Calculated properties

crystal, space group, functional, electron effective mass [m_e]
WMoS2Se2, #187, PBEsol, 0.59